At the r2SCAN level, neutral Ni on the Ge site (Ni<sub>Ge</sub>) (9-fold site) in Hf<sub>2</sub>TiNi<sub>4</sub>Ge<sub>4</sub> [No. 71] (supercell size: 33 atoms) shows a density of states within about 0.4 eV of the Fermi level of 0.502 states/eV per atom.
At the HSE12s level, a Na dopant on a Ca site (Na<sub>Ca</sub>) (14-fold site) in Ca<sub>2</sub>PdAu<sub>3</sub>In<sub>2</sub> [No. 156] (sublattice concentration 1/8) shows a density of states within about 0.4 eV of the Fermi level of 0.385 states/eV per atom.
According to PBEsol, a La dopant on a Ti site (La<sub>Ti</sub>) in C15 TiCo<sub>2</sub> [No. 227] (sublattice concentration 1/8) has a density of states within about 0.4 eV of the Fermi level of 1.355 states/eV per atom.
According to OFR2, palladium monoselenide (PdSe) [No. 84] has a density of states within about 0.4 eV of the Fermi level of 0.422 states/eV per atom.
At the HSE12s level, HfRh2Ga [P4/mmm] shows a density of states within about 0.4 eV of the Fermi level of 0.333 states/eV per atom.
At the HSE06 level, Mg<sub>2</sub>RuCoSb<sub>2</sub> [No. 15] shows a density of states within about 0.4 eV of the Fermi level of 0.385 states/eV per atom, a spin polarisation near the Fermi level of -5.99 % and a largest spin moment on one atom of 1.237 μB.
At the r2SCAN+SOC level, the neutral Si vacancy (V<sub>Si</sub>) (site 2 of 7) in Sn<sub>4</sub>GeSi<sub>7</sub> [No. 8] (supercell size: 36 atoms) shows a density of states within about 0.4 eV of the Fermi level of 0.156 states/eV per atom.
According to r2SCAN+rVV10, the neutral Cr vacancy (V<sub>Cr</sub>) in Hf<sub>2</sub>CrRh [No. 123] (supercell size: 32 atoms) has a density of states within about 0.4 eV of the Fermi level of 0.607 states/eV per atom, a spin polarisation near the Fermi level of -48.10 %, a net spin moment of the cell of 7.936 μB and a largest spin moment on one atom of 2.584 μB.
At the HSE06 level, a C dopant on a N site (C<sub>N</sub>) in ε-trinickel nitride (sublattice concentration 1/6) shows a density of states within about 0.4 eV of the Fermi level of 0.395 states/eV per atom.
According to LDA, neutral Ag on the La site (Ag<sub>La</sub>) in MgLaAgSi<sub>2</sub> [No. 119] (supercell size: 25 atoms) has a density of states within about 0.4 eV of the Fermi level of 0.342 states/eV per atom.
According to r2SCAN+SOC, a neutral Mg vacancy (4-fold site) in Mg4PdBi [C2/c] (24-atom cell) has a density of states within about 0.4 eV of the Fermi level of 0.328 states/eV per atom.
According to HSEsol, neutral Ga on the Zn site (Ga<sub>Zn</sub>) (site 2 of 2) in MgIr<sub>4</sub>Zn<sub>2</sub>Ga [No. 123] (supercell size: 32 atoms) has a density of states within about 0.4 eV of the Fermi level of 0.259 states/eV per atom.